Compound & System & Theory & Remark & Result \\
\hline
M-phase (P21/c) HfO2 (111) film with 6 layers of metal ions and vacuum on both sides & pristine surface & r2SCAN+rVV10 & not checked against measurements & avg. bond length (cation layer no. 1 from the surface, top/bottom avg.) 2.100 angstrom; avg. bond length (cation layer no. 2 from the surface, top/bottom avg.) 2.122 angstrom; avg. bond length (cation layer no. 3 from the surface, top/bottom avg.) 2.124 angstrom \\
unsupported monoclinic θ-Al2O3(001) film (C2/m, 7 cation layers) & indexed with a = 11.8 Å, b = 2.9 Å, c = 5.6 Å, no adsorbates & r2SCAN+rVV10 & not checked against measurements & average bond length in cation layer 1 from the surface with the higher vacuum level 1.839 angstrom; average bond length in cation layer 2 from the surface with the higher vacuum level 1.839 angstrom; average bond length in cation layer 3 from the surface with the higher vacuum level 1.846 angstrom; average bond length in cation layer 4 from the surface with the higher vacuum level 1.849 angstrom; average bond length in cation layer 5 from the surface with the higher vacuum level 1.851 angstrom; average bond length in cation layer 6 from the surface with the higher vacuum level 1.833 angstrom \\
a free-standing (111) film of 2 cation layers cut from non-polar orthorhombic (Pbcn) Hf0.5Zr0.5O2 & indexed on a 4.9 × 5.7 × 5.2 Å cell, Hf and Zr in alternate planes, bare & r2SCAN+rVV10 & not checked against measurements; the film left that phase as it relaxed, and what it became depends on the search & avg. bond length (cation layer no. 1 from the surface, top/bottom avg.) 2.099 angstrom \\
free-standing (112) slab of tetragonal (P42/nmc) ZrO2 with 8 cation layers & Miller indices refer to a 3.6 × 3.6 × 5.2 Å cell, 1×2 supercell, clean surfaces & r2SCAN+rVV10 & not checked against measurements; it may have no barrier to the lower form; only metastable & average bond length in cation layer 1 from the surface with the higher vacuum level 2.082 angstrom; average bond length in cation layer 2 from the surface with the higher vacuum level 2.115 angstrom; average bond length in cation layer 3 from the surface with the higher vacuum level 2.151 angstrom; average bond length in cation layer 4 from the surface with the higher vacuum level 2.160 angstrom; average bond length in cation layer 5 from the surface with the higher vacuum level 2.148 angstrom; average bond length in cation layer 6 from the surface with the higher vacuum level 2.157 angstrom \\
freestanding (110)-oriented cubic fluorite CeO2 (Fm-3m) film 8 cation layers thick & pristine surface & r2SCAN+rVV10 & not checked against measurements & avg. bond length (cation layer no. 1 from the surface, top/bottom avg.) 2.274 angstrom; avg. bond length (cation layer no. 2 from the surface, top/bottom avg.) 2.351 angstrom; avg. bond length (cation layer no. 3 from the surface, top/bottom avg.) 2.348 angstrom; avg. bond length (cation layer no. 4 from the surface, top/bottom avg.) 2.350 angstrom \\
isolated slab of 5 cation layers cleaved from bulk brookite TiO2 parallel to (010) & indexed with a = 9.2 Å, b = 5.4 Å, c = 5.1 Å, no adsorbates & r2SCAN+rVV10 & not checked against measurements & avg. bond length (cation layer no. 1 from the surface, top/bottom avg.) 1.873 angstrom; avg. bond length (cation layer no. 2 from the surface, top/bottom avg.) 1.931 angstrom; avg. bond length (cation layer no. 3 from the surface, top/bottom avg.) 1.938 angstrom \\
a free-standing (0001) film of 5 cation layers cut from wurtzite (P63mc) AlN & bare, faces named by its polarization as cut & r2SCAN+rVV10 & not checked against measurements; the film left that phase as it relaxed, and what it became depends on the search & mean metal–ligand bond distance ⟨d⟩ in metal layer 1 numbered from the positive polar face 1.811 angstrom; mean metal–ligand bond distance ⟨d⟩ in metal layer 2 numbered from the positive polar face 1.814 angstrom; mean metal–ligand bond distance ⟨d⟩ in metal layer 3 numbered from the positive polar face 1.818 angstrom; mean metal–ligand bond distance ⟨d⟩ in metal layer 4 numbered from the positive polar face 1.814 angstrom; mean metal–ligand bond distance ⟨d⟩ in metal layer 5 numbered from the positive polar face 1.811 angstrom \\